Simulation summary

mBEEF run on Cu1 Pd2 Sn1 (P4/mmm) (remark: doubtful: it includes the strain energy of another functional's geometry) finished: formation energy referenced to the Pm-3m phases of Pd3Sn and Cu3Sn = -59.16 meV/atom